Simulation summary

* aqueous-phase reaction between SiF3(SbH2) and H2O forming SiF3(OH) and SbH3, 1 mol dm⁻³ in pure water, undissociated forms, no explicit solvent: r²SCAN-D4/SMD//B3LYP-D4 (remark: checked against only a few measurements) reaction Gibbs energy ΔrG at 25 °C -85.8 kJ/mol
* Ge-doped MgZnO2 (Pmc2₁), 6.25% Ge_Mg, 1.3×10²¹ cm⁻³, atomically ordered alloy, neutral dopants on a regular lattice, r2SCAN cell of the dopant-free crystal, SOC off: TASK on r²SCAN geometries (remark: not checked against measurements) rms electron–defect scattering matrix element of the dopant multiplied by supercell volume Ω, for q = 0.74 Å⁻¹ at 1.26 eV from the conduction band edge 200 eV Å³
* O vacancy with 2 F atoms added near the interface between orthorhombic HfO2(100) and amorphous SiO2, 0.3 Å deep in the o-phase HfO2, relative to interface 1: HISS (remark: one site in one model; shallow levels aren't counted) preferred charge state with EF at the top of the valence band of orthorhombic HfO2 2 e, lowest-formation-energy charge state at the CBM of orthorhombic HfO2 0.00 e
* reaction Ni(iPr-dad)2* → Ni(CH3CH(CH2)NCHCHNCH(CH3)CH3)(iPr-dad)* + H* on Al-terminated NiAl(100), iPr-dad: 1,4-diisopropyl-1,4-diazabutadiene: r²SCAN+rVV10//rev-vdW-DF2 (remark: the same calculation in rev-vdW-DF2 missed its lab check) forward barrier Ea,fwd, referenced to the adsorbed reactant 1.23 eV, ETS − E(gas-phase reactant) -2.31 eV
* clean (111) surface of bixbyite Y2O3, reaction Y* + 2 Zn(CH3)2(g) → [2 Zn in Y's place, with 1 CH3 adsorbed]* + Y(CH3)3(g) at a top Y atom (originally bonded to 5 O), surface area of 1.94 nm² per cell: RPBE//r²SCAN+rVV10 (remark: not checked against measurements) reaction energy ΔE of the surface conversion 5.22 eV
* Ti diffusion along the Σ11 (113)[1-10] symmetric tilt grain boundary in bcc Mo: DFT (r2SCAN) (remark: this method missed its lab check) ΔE_sub of Ti relative to the most stable Ti state there 0.00 eV, energy of the Ti interstitial/interstitialcy relative to the lowest-energy Ti configuration there 1.32 eV
* gaseous SbCl3(py), name: trichloro(pyridine)antimony: binary-encounter-Bethe (BEB) theory on Hartree-Fock orbitals with an ωB97M-V threshold (remark: not checked against measurements) peak position of the electron-impact ionization cross section 72 eV
* ZrO2 (P42/nmc), tetragonal structure, uniaxial tension along [100], other stresses relaxed: DFT (PBEsol) (remark: the same calculation in r2SCAN missed its lab check; the functionals may not fail in the same way; in r2SCAN an instability sets in before the peak) ideal tensile strength (first maximum of the true stress) 27.2 GPa
* amorphous oxide of In and Zn in the atomic ratio 2:1, Zn atom (bonded to 4 O; to 5 O without the defect; 2.64 Å from the defect) at an O vacancy (charge 0; the missing O was bonded to 3 In and 1 Zn; nearest metals In at 1.2 Å, In at 2.2 Å, In at 2.4 Å, Zn at 2.6 Å and In at 3.6 Å): DFT (r2SCAN) (remark: such values missed their lab check; a learned potential made the glass; it may ionize in a larger cell) ⁶⁷Zn quadrupole coupling constant (C_Q) 28.1 MHz, quadrupole asymmetry parameter η 0.13
* OH- and H-passivated Ge(100)-2×1 (one of each per dimer, OH lining one side of the row and H the other), C atom (in C11H24HfN3; bonded to H, 2 C and Hf; one of 5 alike) of reacted HfCp(NMe2)3 (turned into C11H24HfN3 (with H from the slab, on O)), coverage 0.78 × 10¹⁴ cm⁻²: r²SCAN ΔSCF on r²SCAN+rVV10 geometries (remark: not checked against measurements; other products may be lower) C 1s binding energy shift relative to C bonded to H, 2 C and Hf in gas-phase HfCp(NMe2)3 -0.72 eV, initial-state part of the C 1s shift (relative to C bonded to H, 2 C and Hf in gaseous HfCp(NMe2)3) 0.41 eV, final-state relaxation contribution to the C 1s core-level shift, referenced to C bonded to H, 2 C and Hf in the free HfCp(NMe2)3 molecule -1.13 eV
* amorphous In-Ga-Zn oxide (In:Ga:Zn = 5:1:6), In atom (bonded to 5 O and 1 H; to 5 O without the defect; 2.05 Å from the defect) at an O vacancy holding one H (charge +1; as H on metal; the missing O was bonded to 2 In and 2 Zn; nearest metals In at 1.8 Å, In at 2.1 Å, Zn at 2.4 Å, Zn at 2.7 Å and Zn at 2.9 Å): HSE06 on r²SCAN geometries (remark: such values missed their lab check, which had only other elements; a learned potential made the glass; includes a lasting rearrangement of the glass) ¹¹⁵In NMR quadrupolar coupling parameter C_Q 200 MHz
* amorphous In-Ga-Zn oxide (In:Ga:Zn = 3:1:2), H atom (of a hydroxyl; nearest O at 0.980 and 2.15 Å; its O has Zn at 2.11 Å (which has 4 O), In at 2.17 Å (5 O), In at 2.34 Å (6 O)) at interstitial H (charge +1; as a hydroxyl; nearest metals Zn at 2.4 Å, In at 2.5 Å, Zn at 2.7 Å, In at 2.8 Å and Ga at 2.8 Å): DFT (r2SCAN) (remark: such values missed their lab check, which had only other elements; a learned potential made the glass) ²H C_Q 0.254 MHz, quadrupole asymmetry parameter η 0.05
* OsAl (Pm-3m), vacancy-assisted K migration, Al-site substitutional–vacancy pair, vacancy also on the Al site: PBEsol on r²SCAN geometries (remark: the same calculation in r2SCAN missed its lab check) activation energy of diffusion at a fixed vacancy concentration 2.27 eV
* Zr diffusion along the coincidence interface of Cu(111) with N-terminated WC-type TaN(0001), commensurate 4:3 interface supercell, rotated 30°, TaN strained -0.6%/-0.6%: RPBE (remark: the same calculation in r2SCAN missed its lab check; an idealized interface; may depend on the cell's width) total activation energy for diffusion along [-101] 1.57 eV, total activation energy for diffusion along [1-21] 1.57 eV, activation energy in the easiest direction minus the bulk value 0.19 eV, Qgb,min − Q_bulk + E_seg -2.99 eV
* gaseous RhH(CH2CHCH2)(CH3O)(CO)2: ωB97X-D3(BJ) μ_tot 2.94 D
* amorphous oxide of Ga and Zn in the atomic ratio 1:2, O atom (neighbours Zn at 1.88 Å (which has 4 O), Zn at 1.89 Å (3 O), Zn at 1.91 Å (4 O); 3.21 Å from the defect) at an O vacancy (charge 0; the missing O was bonded to 1 Ga and 3 Zn; nearest metals Zn at 1.6 Å, Zn at 1.7 Å, Ga at 1.8 Å, Zn at 2.3 Å and Zn at 3.5 Å): r²SCAN with half a core hole (remark: such values missed their lab check; a learned potential made the glass) O K-edge absorption onset shift relative to the same atom without the defect -0.21 eV, change in oxygen K-edge X-ray absorption centroid energy from that of the same atom without the defect 0.12 eV